Formula  Symmetry  Case  Method  Remark  Result
zinc-blende GaAs  F-43m  interstitial N, charge 0, C2v symmetry, local vibrational mode: the 3rd highest of 3, mostly of atoms other than the defect's N  r2SCAN meta-GGA  may lie within the host's longitudinal optical band  squared amplitude of the normalised mass-weighted eigenvector on a Ga atom 1.91 Å from the defect N, larger of 2 such values 0.25; lower of the kinetic energy distribution (KED) fractions for the 2 gallium atoms 1.91 Å from the defect's nitrogen 0.25; normalized kinetic energy distribution (KED) weight in the mode for a neighboring As atom 1.79 Å away from the defect's N 0.13
hexagonal GaN  -  F_i-B_Ga complex, charge -1, C3v symmetry, local vibrational mode: the 4th highest of 7, mostly of atoms other than the defect's F and B  r2SCAN meta-GGA  may lie within the host's longitudinal optical band  normalized kinetic energy distribution (KED) weight in the mode for a neighboring N atom 2.16 Å away from the defect's F 0.32; KE(N)/KE(mode) for N at 1.63 Å from defect B (higher ratio of 2 such atoms) 0.12; normalized kinetic energy distribution (KED) weight in the mode for a neighboring N atom 1.62 Å away from the defect's B 0.12; KE(N)/KE(mode) for N at 1.63 Å from defect B (lower ratio of 2 such atoms) 0.10; fraction of the mode's kinetic energy on a nearby N atom (largest contribution among 3 such atoms) 0.09; fraction of the mode's kinetic energy on a nearby N atom (2nd largest contribution among 3 such atoms) 0.09
3C-SiC  #216  P_Si-C_Si complex, 3C polytype, charge +1, Cs symmetry, local vibrational mode: the 4th highest of 6, mostly of atoms other than the defect's C and P, in a phonon gap  r2SCAN meta-GGA  -  fraction of the mode's kinetic energy on a C atom 1.84 Å from the defect's P atom 0.37; modal kinetic energy fraction (one C at 1.72 Å from the defect C) 0.16; modal kinetic energy fraction (one C at 1.69 Å from the defect C) 0.05; fractional contribution to the mode's kinetic energy from one C neighbor 1.67 Å from the defect C (top contributor of 2 such neighbors) 0.04; kinetic energy distribution (KED) fraction of the mode for C at 1.67 Å from the defect C (lower-share atom of 2) 0.03; squared amplitude of the normalised mass-weighted eigenvector on a C atom 1.81 Å from the defect P, larger of 2 such values 0.02
zinc-blende InP  F-43m  Si on In's site next to a vacancy of P, charge 0, Cs symmetry, local vibrational mode: the 5th highest of 6, in a phonon gap  r2SCAN meta-GGA  -  lower of the kinetic energy distribution (KED) fractions for the 2 phosphorus atoms 2.36 Å from the defect's silicon 0.03; angle of the mode eigenvector to a ⟨111⟩ axis at the defect's silicon atom 8 °
HfSiO4  I41/amd  P on Si's site next to a vacancy of Si, charge 0, C1 symmetry, local vibrational mode: the 2nd highest of 2  r2SCAN meta-GGA  may lie within the host's longitudinal optical band  fraction of the mode's kinetic energy localized on the defect's P atom 0.23; KE(O)/KE(mode) for O at 1.54 Å from defect P (higher ratio of 2 such atoms) 0.11; normalized kinetic energy distribution (KED) weight in the mode for a neighboring O atom 1.53 Å away from the defect's P 0.10; KE(O)/KE(mode) for O at 1.54 Å from defect P (lower ratio of 2 such atoms) 0.09; normalized kinetic energy distribution (KED) weight in the mode for a neighboring O atom 1.55 Å away from the defect's P 0.04; fraction of the mode's kinetic energy localized on the defect's O atom 0.04
diamond (C)  -  C_i-Ge_C complex, charge -2, Cs symmetry, local vibrational mode: the 2nd highest of 5 found about its light atoms  r2SCAN meta-GGA  the defect has a further local mode, which wasn't calculated  fraction of the mode's kinetic energy localized on the defect's C atom 0.58; modal kinetic energy fraction (one C at 1.38 Å from the defect C) 0.21; modal kinetic energy fraction (one C at 1.37 Å from the defect C) 0.15; modal kinetic energy fraction (one C at 1.33 Å from the defect C) 0.04; angle of the mode eigenvector to a ⟨111⟩ axis at the defect's carbon atom 10 °
zinc-blende SiGe  F-43m  C on Si's site next to a vacancy of Si, an ordered alloy, charge +1, Cs symmetry, local vibrational mode: the 3rd highest of 3  r2SCAN meta-GGA  the cell may be too small; may depend on the cell's size and k-points  fraction of the mode's kinetic energy localized on the defect's C atom 0.91; fraction of the mode's kinetic energy on a Ge atom 2.13 Å from the defect's C atom 0.03; angle of the mode eigenvector to a ⟨111⟩ axis at the defect's carbon atom 6 °
cubic GaP  -  H_i center, charge +1, C3v symmetry, local vibrational mode: the 2nd highest of 4, 2-fold degenerate  r2SCAN meta-GGA  -  fraction of the mode's kinetic energy localized on the defect's H atom 0.32; fraction of the mode's kinetic energy on a P atom 1.42 Å from the defect's H atom 0.25; fraction of the mode's kinetic energy on a Ga atom 1.87 Å from the defect's H atom 0.07; fraction of the mode's kinetic energy on a nearby P atom (largest contribution among 3 such atoms) 0.06; fraction of the mode's kinetic energy on a nearby P atom (2nd largest contribution among 3 such atoms) 0.06; modal KE fraction (nearby P, 3rd highest value of 3) 0.05